Simulation summary

We ran r2SCAN on the (111) surface of Ba6Sr2Pd [Fm-3m] (14.4 Å film) and found that its mean distance to the nearest neighbour is 3.422 Å, its distance between the film's outermost nuclei is 10.95 Å and its shortest distance between two atoms is 3.093 Å. We ran LDA on the As_{O} defect in montroydite (HgO) (1-in-16 replacement) (remark: doubtful) and found that its calculated widest gap near the Fermi level is 0.401 eV. Experiment gives undoped HgO (montroydite, Pnma) a band gap of 1.9 eV. We ran HSE12 on the Sc5Ag4Al(110) surface [P4/mmm, No. 123] (film 9.6 angstroms in thickness) and found that its density of states within about 0.2 eV of the Fermi level is 0.572 states/eV per atom. We ran r2SCAN on Zr2VMnGe2 [P-4m2, No. 115] (remark: doubtful) and found that its lattice constant a is 3.774 Å and its lattice constant c is 7.208 Å. When a neutral Pd vacancy (12-fold site) in Pd6Cu2Ge [P-62m] (27-atom cell) is calculated with r2SCAN, the density of states within about 0.4 eV of the Fermi level is 0.559 states/eV per atom. We ran PBEsol on Al4Se3S2 [C2/m, No. 12] and found that its density of states within about 0.4 eV of the Fermi level is 0.221 states/eV per atom. When VPd2NiGe2 [P2_1/m, No. 11] is calculated with r2SCAN, the shortest distance between two atoms is 2.366 Å. When Mo3IrPt2 [P2/m, No. 10] is calculated with MACE-MPA-0 (machine-learned potential), the formation energy is -0.33 eV per atom. When the Co2Ge3O8(100) surface [C2/m, No. 12] (film 9.5 angstroms in thickness) is calculated with HSE06, the net magnetic moment is 0.46 μB per atom. When the MnO2(001) surface [Fd-3m, No. 227] (film 4.0 angstroms in thickness) is calculated with PBEsol (remark: not the ground state), the largest spin moment on one atom is 2.447 μB. We ran SevenNet-l3i5 (machine-learned potential) on Ta3Ag2 [Fmmm, No. 69] and found that its elastic constant C44 is 64.52 GPa, its Poisson's ratio (Hill average) is 0.367, its longitudinal speed of sound in a polycrystal is 3.685 km/s, its transverse speed of sound in a polycrystal is 1.689 km/s and its elastic Debye temperature is 215.3 K. When Li2ScInTe4 [Fdd2] is calculated with r2SCAN, the volume is 26.6 Å³ per atom. When M'-type GdTaO4 is calculated with DD-RSH-CAM, the calculated widest gap near the Fermi level is 6.721 eV, the calculated gap between filled and empty levels is 6.721 eV and the largest spin moment on one atom is 6.920 μB. We ran HISS on the (010) surface of Ga2AlBAs4 [Cm] (9.6 Å film) (remark: doubtful: it includes the strain energy of another functional's geometry) and found that its surface energy is 0.72 J/m². We ran GW (G0W0@r2SCAN) on the In_{Al} defect (site 2 of 3) in Al4CO4 [Cmc2_1, No. 36] (1-in-24 replacement) and found that its calculated widest gap near the Fermi level is 5.633 eV and its calculated gap between filled and empty levels is 5.633 eV. We ran PBEsol on the Re_{Cu} defect in Cu3Sn [P6_3/mmc, No. 194] (1-in-18 replacement) and found that its density of states within about 0.4 eV of the Fermi level is 0.357 states/eV per atom.